PET-OMat-S (machine-learned potential) predicts that the Ge$_{Mg}^{0}$ defect in magnesium germanium nitride [#160] (relative to the pure elements, supercell of 28 atoms) has a ΔE$_f$ of 1.99 eV.